Calculated properties

## ZrSiO4 [I41/amd, No. 141], hydrogen interstitial complexed with an yttrium substitutional on zirconium (H_i–Y_Zr), ground-state structure at each charge state q
HSE06 results
remark: the pair may not be bound; not checked against measurements
relaxation volume ΔV_rel of the -2 charge state, Fermi energy at the valence band edge: 11.8 Å³
ΔV_rel (q = -2, EF = EC): 3.0 Å³
biaxial strain coefficient of the formation energy ((001) plane, tensile strain positive) in charge state -2, Fermi energy at the valence-band maximum: -142 meV/%
lowest slope of formation energy vs. tensile strain among defect orientations, uniaxial stress along [100], charge -2, Fermi level at the valence band maximum: -95 meV/%
strain coefficient of the formation energy (tension positive) for uniaxial loading along [100] with free lateral relaxation, most positive over orientations, charge -2, Fermi level at EV: -42 meV/%

## CdTe (F-43m) with Li on 6.25% of the Cd sites (9.0×10²⁰ cm⁻³), periodic array of neutral dopants, at the undoped r2SCAN+rVV10 lattice, no spin-orbit coupling
HSE06 on r²SCAN geometries results
remark: this method missed its lab check
theoretical doping-induced band gap change between the host-like band edges: 0.113 eV

## Mo substituting for one N atom in the first atomic plane of the N-terminated (10-11) surface of TaN in the ε phase, Mo shifts off the site during geometry optimization
rev-vdW-DF2 results
remark: this method missed its lab check on pure metals; reference state: metastable, as a structure with a displaced host atom lies over 1 eV lower
energy change on moving the impurity to this site from an equivalent site 4.8 Å below the surface: -5.09 eV

## RhCl(CO)2* dissociation to Rh(CO)2* and Cl* on the Al/Rh-terminated RhAl(110) surface at a preadsorbed H coverage of 11.9 nm⁻², in-plane cell area 1.01 nm²
rev-vdW-DF2 results
remark: this method missed its lab check on clean surfaces' barriers; the barrier may be too high, as the path starts above the reactants' lowest state; the saddle has no imaginary mode on a rigid slab
intrinsic activation energy of the surface step, from the adsorbed reactant: 0.63 eV
ETS relative to the gas-phase reactant: -2.37 eV

## amorphous In-Ga-Zn oxide (In:Ga:Zn = 2:1:1), O atom (bonded to 4 In; 3.50 Å from the defect) at an O vacancy (charge 0; the missing O was bonded to 1 In and 2 Ga; nearest metals Ga at 1.1 Å, Ga at 1.7 Å, In at 2.6 Å, In at 3.0 Å and Zn at 3.3 Å)
r2SCAN results
remark: such values missed their lab check; a learned potential made the glass; the sign means little, as η is near 1
¹⁷O QCC (C_Q): -2.00 MHz
η (EFG): 0.95

## otherwise hydrogen-covered InN(0001) surface, reaction GaCl(g) + NH2* → NH(GaHCl)* (insertion in a surface bond) at a surface In atom, H coverage of 3/4 monolayer, adjacent In-H group, surface supercell of 1.30 nm²
r²SCAN+rVV10 results
remark: other bonds change too; the surface rearranged as it relaxed
ΔZPE of the activation barrier, relative to the path's initial state: -0.18 eV
ZPE correction to the apparent activation barrier, measured from the separated reactants: -0.16 eV
ZPE correction to the reaction energy, separated reactants → product: -0.10 eV

## reaction HfCp2(NH)* → HfCp2* + NH* on Hf/N-terminated HfN(100)
harmonic transition-state theory on RPBE//rev-vdW-DF2 results
remark: an adsorbate's ring lies on the surface, and has nearly left its metal; the barrier may be far too high, as the path may not begin at the reactant's lowest pose
base-10 logarithm of the forward reaction rate constant in s⁻¹ at 200 °C: -8.9
base-10 logarithm of the forward reaction rate constant in s⁻¹ at 300 °C: -5.1
base-10 logarithm of the forward reaction rate constant in s⁻¹ at 400 °C: -2.5

## NbSi2 [P6222], B trapped at a vacancy of Si, B next to 7 Si and 5 Nb, including the vacancy's formation, B taken from B2H6 with release of H2, removed Si referred to the pure element
r²SCAN+rVV10 on rescaled r²SCAN geometries results
remark: not checked against measurements
solution energy without ZPE correction: 1.71 eV
E_sol incl. r2SCAN ZPE: 1.32 eV